DFT results

Formula & Space group & System & Method & Remark & Result & expt. \\
\hline
tetragonal Na$_{4}$PtO$_{4}$ & I4/m & - & LDA & doubtful: it includes the strain energy of another functional's geometry & ΔH$_{f}$ -1.42 eV per atom & - \\
monoclinic Ba$_{2}$GaSnAs & P2$_{1}$/m & (100) surface, 22.6 Å film & HSE06 & - & theoretical lowest direct bandgap 0.612 eV & - \\
tetragonal CaAu$_{2}$In$_{2}$ & I4/mmm & (100) surface, 6.5 Å film & r2SCAN+D3(BJ)-ATM & - & theoretical band gap 0.00 eV & - \\
cubic Li$_{8}$Rh$_{4}$Al$_{3}$Ga & P-43m & - & PBEsol & - & ΔH$_{f}$ -0.45 eV per atom & - \\
tetragonal Y$_{2}$Pt$_{9}$Sb & P4/mmm & Zr atom occupying an Y lattice site (Zr$_\text{Y}$), 1 in 4 & r2SCAN & - & near-Fermi-level density of states (DOS, window half-width ≈ 0.4 eV) 0.419 states/eV per atom & - \\
Hf10MoGe5 & Amm2 & far pair & r2SCAN+SOC & - & near-Fermi-level density of states (DOS, window half-width ≈ 0.4 eV) 0.635 states/eV per atom & - \\
Sc2S3 & C2/c & (010) surface, 21.7 Å film & optB86b-vdW & - & theoretical band gap 1.20 eV & bulk Sc2S3 (Fddd): band gap 2.8 eV \\
trigonal In$_{2}$Al$_{4}$P$_{3}$As$_{3}$ & P3m1 & Ga atom occupying an In lattice site (Ga$_\text{In}$) (next to 3 As and 1 P), 1 in 8 & AM05 & doubtful: it includes the strain energy of another functional's geometry & substitution energy -0.48 eV & - \\
orthorhombic Ni$_{5}$GeAs$_{2}$ & Immm & (001) surface, 16.8 Å film & HSE06 & - & work function Φ 5.16 eV & - \\
tetragonal La$_{5}$Ag$_{4}$Cu & P4/mmm & (110) surface, 10.4 Å film & r2SCAN & - & work function Φ 2.84 eV & - \\
orthorhombic Mg$_{2}$Zn$_{3}$Ga$_{4}$ & Fmmm & Cu atom occupying a Ga lattice site (Cu$_\text{Ga}$), 1 in 16 & HSE06 & - & near-Fermi-level density of states (DOS, window half-width ≈ 0.4 eV) 0.292 states/eV per atom & - \\
tetragonal Pd$_{3}$PtZnCd & I4/mmm & - & r2SCAN & - & ΔH$_{f}$ -0.34 eV per atom & - \\
monoclinic LaMnOTe$_{2}$ & C2/m & - & r2SCAN & not the ground state; doubtful: the average over energy may be far from the value at the Fermi level itself, and can even change the other way & spin polarisation of the electronic states near the Fermi level 70.26 % & - \\
orthorhombic RhPt$_{3}$In & Cmcm & (001) surface, 3.9 Å film & r2SCAN & - & near-Fermi-level density of states (DOS, window half-width ≈ 0.2 eV) 1.100 states/eV per atom & - \\
orthorhombic Ti$_{6}$V$_{6}$Mn$_{2}$Cu & Fmmm & - & BEEF-vdW & doubtful: it includes the strain energy of another functional's geometry & mixing energy relative to Ti$_{2}$V$_{2}$Mn and Ti$_{2}$V$_{2}$Cu in the I4/mmm structure 4.267 meV atom⁻¹ & - \\
monoclinic Ca$_{3}$RhSn$_{3}$ & C2/m & - & PBEsol & - & Θ$_{D}$ (elastic) 246.3 K & - \\